Computed values

r2SCAN+rVV10 run on rhombohedral Ca2PCl in R-3m finished: maximum eigenvalue of the hole effective-mass tensor = 3.58 m_e, splitting between the top two valence bands at the VBM = 0.00 eV, minimum interband spacing to the next-higher band over near-edge electron states = 1.64 eV, minimum splitting between the top two valence bands near the VBM = 0.00 eV, electron DOS effective mass m*_DOS (limited) = 1.18 m_e